Computed values

With r²SCAN+rVV10, we obtain for a neutral Se vacancy (V_Se) (site 1 of 5) in trigonal Ta₂Mo₂S₃Se₅ (P3m1, #156) (48-atom supercell) an average displacement of first-nearest-neighbor atoms away from the defect site of -0.036 angstrom and a largest host-atom relaxation distance of 0.041 angstrom.

Calculations on neutral Fe on the Hf site (Fe_Hf) (site 1 of 2) in tetragonal Hf₃FePt₁₂ (P4/mmm, #123) (32-atom supercell) with r2SCAN yield an average displacement of first-nearest-neighbor atoms away from the defect site of -0.019 angstrom and a largest host-atom relaxation distance of 0.073 angstrom.

Calculations on neutral Te on the Pb site (Te_Pb) (site 2 of 2) in triclinic Pb₂TeO₅ (P-1, #2) (32-atom supercell) with HSE06 yield an average displacement of first-nearest-neighbor atoms away from the defect site of -0.124 angstrom and a largest host-atom relaxation distance of 1.033 angstrom.

Calculations on a neutral Y vacancy (V_Y) (next to 3 Ga and 5 Zn) in rhombohedral Y₄Zn₃Ga (R-3m, #166) (32-atom supercell) with r2SCAN yield an average displacement of first-nearest-neighbor atoms away from the defect site of 0.030 angstrom and a largest host-atom relaxation distance of 0.198 angstrom.

Calculations on neutral Al on the Cu site (Al_Cu) in tetragonal HfTiCo₂Cu₂Al₂ (P-4m2, #115) (32-atom supercell) with r2SCAN (remark: doubtful: the result may have an error that comes from the set-up or the analysis) yield an average displacement of first-nearest-neighbor atoms away from the defect site of 0.007 angstrom.

Calculations on a neutral Tb vacancy (V_Tb) in rhombohedral NaTbS₂ (R-3m, #166) (28-atom supercell) with PBEsol yield an average displacement of first-nearest-neighbor atoms away from the defect site of 0.191 angstrom and a largest host-atom relaxation distance of 0.211 angstrom.

Calculations on a neutral V vacancy in YMnVSi2 (I-4m2) (25-atom cell) with r2SCAN (remark: doubtful) yield an average displacement of first-nearest-neighbor atoms away from the defect site of -0.004 angstrom and a largest host-atom relaxation distance of 0.111 angstrom.

Calculations on a neutral O vacancy (V_O) (site 4 of 5) in monoclinic Y₆TaNbO₁₄ (C2/m, #12) (44-atom supercell) with HSE06 yield an average displacement of first-nearest-neighbor atoms away from the defect site of 0.096 angstrom and a largest host-atom relaxation distance of 0.191 angstrom.

Calculations on a neutral C-on-N antisite (site 2 of 6) in Hf6ZrCN6 (R3m) (56-atom cell) with r2SCAN yield an average displacement of first-nearest-neighbor atoms away from the defect site of -0.020 angstrom and a largest host-atom relaxation distance of 0.025 angstrom.

With r2SCAN, we obtain for a neutral Ge vacancy (next to 3 Ge and 1 Si) in SnGe5Si8 (Cm) (42-atom cell) (remark: doubtful: a label or description may not fit the structure that was computed) an average displacement of first-nearest-neighbor atoms away from the defect site of -0.578 angstrom.

Calculations on a neutral Al vacancy (V_Al) (site 1 of 2) in tetragonal Sc₃Ga₃Al₂N₈ (P-4, #81) (32-atom supercell) with r2SCAN (remark: doubtful: the cell, or its vacuum, may be too small for this result) yield an average displacement of first-nearest-neighbor atoms away from the defect site of 0.595 angstrom and a largest host-atom relaxation distance of 0.603 angstrom.

Calculations on neutral Zr on the Ag site (Zr_Ag) in monoclinic ZrAu₆Ag (C2/m, #12) (32-atom supercell) with r2SCAN yield an average displacement of first-nearest-neighbor atoms away from the defect site of -0.006 angstrom and a largest host-atom relaxation distance of 0.071 angstrom.